With r²SCAN+rVV10, we obtain for the (101) surface plane of BrClSn (Pnma, no. 62) (terminated by 2 Br, with Sn beneath, from the bulk band edges) an ionization potential of 6.59 eV.
With r²SCAN, we obtain for the (10-1) surface plane of AuPdY2 (P21/m, no. 11) (Au-terminated, with Y beneath) an outward shift δz of outer Au atoms with respect to mid-slab of -0.20 Å.
Calculations on the (111) surface plane of A15 Cr3Ir (terminated by a half-occupied layer of Ir, with 3 Cr beneath) with r²SCAN yield a surface energy σ of 2.48 J/m2.
With r²SCAN, we obtain for the (110) surface of MnIr5Al4 (P4/mmm) (ending in MnIr5Al4 over MnIr5Al4) a surface energy σ of 2.26 J/m2.
Calculations on a neutral v_Ge center in GeMnTa (P-62m, no. 189) (Wyckoff position 1a at (0, 0, 0), Ge-rich limit) with r²SCAN yield a defect formation energy of 2.15 eV.
With r²SCAN, we obtain for the (100) surface of Bi2B8O15 (P-1) (ending in BiB2O7 over BO, from the bulk band edges) an ionization potential of 7.12 eV.
Calculations on C on O's site next to Ti on Zr's site in monoclinic ZrO2 (P21/c) with HSE06 yield a pairing energy (C_O^{2+} + Ti_Zr^{0} → (C_O-Ti_Zr)^{2+}, energy released on pairing) of 1.63 eV and a pairing energy (C_O^{2-} + Ti_Zr^{0} → (C_O-Ti_Zr)^{2-}, energy released on pairing) of 0.54 eV.
Calculations on the (001) surface plane of EuKO3Pd (C2/m, no. 12) (K-terminated, with O beneath, from the bulk band edges) with r²SCAN yield an ionization potential of 2.35 eV.
Calculations on Ba2O6ReSm (Fm-3m, no. 225) with r²SCAN yield an average volume per atom of 15.3 Å^3/atom.
Calculations on a dilute solid solution of phosphorus in Ge3Nb5 (I4/mcm, no. 140) with r²SCAN (remark: it replaces Ge) yield a ΔH_soln (at solute saturation) of 0.43 eV and a solute relaxation volume of -3.8 Å³ per solute atom.
With r²SCAN with HSE06 band edges, we obtain for a La_Sr center in F2Sr2Te (I4/mmm, no. 139) (at the allowed chemical potentials that minimize its formation energy) a formation energy E_f of the defect with charge +1 for a Fermi level at the top of the valence band of -1.61 eV and a formation energy E_f of the defect with charge -1 for a Fermi level at the top of the valence band of 4.24 eV.
Calculations on the (10-11) surface plane of GeN3Sr3 (R-3, no. 148) (Sr-terminated, with N beneath, from the bulk band edges) with HSE06 yield a CBM depth below vacuum of 1.48 eV.
With HSE06, we obtain for a B_Si center in O2Si (C2221, no. 20) (remark: further charges may be stable) an E(+/0) - E_VBM of 0.00 eV, an E_CBM - E(+/0) of 7.49 eV, an E(0/-) - E_VBM of 1.88 eV and an E_CBM - E(0/-) of 5.61 eV.
With r²SCAN+rVV10, we obtain for La2(C3H2O6)3·6H2O (R32, no. 155) an E_vac − E_CBM (monolayer) of 2.11 eV, a monolayer thickness excluding van der Waals radii of 6.85 Å, a layer strain upon isolation from the bulk of -5.1 %, a stacking period per layer in the parent crystal of 7.00 Å and a d_min (interlayer, atom to atom) of 1.69 Å.
Calculations on Sb on Ge's site in PtIn6Ge2O9 (Fm-3m) with r²SCAN with HSE06 band edges yield an E(+/-) - E_VBM of 1.74 eV and an E_CBM - E(+/-) of 0.80 eV.
Calculations on a Cr_Ga center in AlGa3P4 (I-42m, no. 121) (position 2a, x/a = 0, y/b = 0, z/c = 0) with r²SCAN with HSE06 band edges yield a zero-phonon energy for hole capture at a centre of charge -1 of 1.35 eV, a reorganisation energy λ for hole capture by a centre of charge -1 of 0.16 eV, a mean energy of the phonons coupled to hole capture by a centre of charge -1 of 31 meV, a HR factor S, lower limit (h⁺ capture, charge state -1) of 5.0, a classical barrier ΔEb for non-radiative hole capture in the -1 charge state of 2.31 eV and an Eem (radiative h⁺ capture, initial charge -1) of 1.20 eV.
Calculations on an Al_Zn center in N12P6SZn4 (I-43m, no. 217) with r²SCAN with HSE06 band edges yield a zero-phonon energy for hole capture at a centre of charge 0 of 4.97 eV, a reorganisation energy λ for hole capture by a centre of charge 0 of 1.38 eV, a mean energy of the phonons coupled to hole capture by a centre of charge 0 of 48 meV, a HR factor S, lower limit (h⁺ capture, charge state 0) of 28.8, a classical barrier ΔEb for non-radiative hole capture in the 0 charge state of 2.34 eV and an Eem (radiative h⁺ capture, initial charge 0) of 3.59 eV.
Calculations on a Mg_K center in KMgO9P3 (P-6c2, no. 188) with DD-RSH-CAM yield an E(+/0) - E_VBM of 7.11 eV, an E_CBM - E(+/0) of 3.02 eV, an E(0/-) - E_VBM of 8.20 eV and an E_CBM - E(0/-) of 1.93 eV.
With r²SCAN+rVV10 with HSE06 band edges, we obtain for an Au_i center in 2H-MoS2 (at the allowed chemical potentials that minimize its formation energy) (remark: further charges may be stable) a formation energy E_f of the defect with charge +1 for a Fermi level at the top of the valence band of 1.86 eV and a formation energy E_f of the defect with charge 0 for a Fermi level at the top of the valence band of 3.08 eV.
With r²SCAN with HSE06 band edges, we obtain for a v_O center in Ba4O10Sn3 (I4/mmm, no. 139) (4e site at (0, 0, 0.07), most favorable growth conditions for the defect) a formation energy E_f of the defect with charge +2 for a Fermi level at the top of the valence band of -3.84 eV.
Calculations on a Sr_Ag center in Ag3AuSSe (I213, no. 199) (at (0.86, 0, 0.25) on the 12b Wyckoff position) with HSE06 yield an E(+/0) - E_VBM of 1.00 eV and an E_CBM - E(+/0) of 0.00 eV.
With r²SCAN, we obtain for the (103) surface plane of Ge2LaRh2 (I4/mmm, no. 139) (Rh-terminated, with Ge beneath) a scalar surface stress ½ Tr f (positive if tensile) of -0.5 N/m.
Calculations on the (0001) surface plane of Mg2N2Sr (P-3m1, no. 164) (Mg-terminated, with N beneath, from the bulk band edges) with r²SCAN yield an ionization potential of 3.34 eV.
With r²SCAN+rVV10, we obtain for GaSe (R-3m) a monolayer thickness excluding van der Waals radii of 4.73 Å, a layer strain upon isolation from the bulk of 0.0 %, a stacking period per layer in the parent crystal of 8.02 Å and a d_min (interlayer, atom to atom) of 3.94 Å.
With r²SCAN with HSE06 band edges, we obtain for Ti vacancy in BaTi5O11 (P21/c) (site 4e at 0.49 0.17 0.07) a number of singly occupied orbitals in the +2 charge state of 0.00, a number of singly occupied orbitals in the 0 charge state of 0.00, a number of singly occupied orbitals in the -1 charge state of 1, a number of singly occupied orbitals in the -2 charge state of 0.00 and a number of singly occupied orbitals in the -4 charge state of 0.00.
Calculations on the (001) surface of Ag5(PO4)Se (P4/nmm) (ending in Se over 4 Ag) with r²SCAN yield a calculated Eg(surface) of 0.62 eV.
Calculations on a neutral v_O center in orthorhombic perovskite CaO3Zr (8d (0.2, 0.56, 0.7), O-rich chemical potentials) with r²SCAN yield a defect formation energy of 7.15 eV.
Calculations on the (101) surface plane of reidite (O4SiZr) (O-terminated, with Si, O, O and ZrO beneath, from the bulk band edges) with r²SCAN yield an ionization potential of 8.35 eV.
Calculations on a neutral v_Sn center in O4SnSr2 (Cmce, no. 64) (Sn-rich limit) with r²SCAN yield an unrelaxed formation energy E_f of 12.09 eV and a ΔM_net of 2 μB.
With r²SCAN, we obtain for As and Sc on each other's sites in Sc6AsS5 (C2/m) (charge: 0) (remark: ends as another defect, in which an exchanged atom lies far from the site that it was given) an antisite pair formation energy (nearby sites) of 6.31 eV.
Calculations on a dilute solid solution of lanthanum in Co2InZr2 (P4/mbm, no. 127) with r²SCAN (remark: it replaces Zr; with a chemical potential of -0.52 eV for the replaced atom) yield a dissolution energy from the elemental solute of 0.78 eV.
With r²SCAN, we obtain for As on B's site next to As on B's site in cubic BAs (F-43m) a pairing energy (As_B^{+} + As_B^{2+} → (As_B-As_B)^{3+}, energy released on pairing) of -0.74 eV, a pairing energy (As_B^{+} + As_B^{+} → (As_B-As_B)^{2+}, energy released on pairing) of -0.31 eV, a pairing energy (As_B^{0} + As_B^{+} → (As_B-As_B)^{+}, energy released on pairing) of 0.21 eV and a pairing energy (As_B^{0} + As_B^{0} → (As_B-As_B)^{0}, energy released on pairing) of 0.44 eV.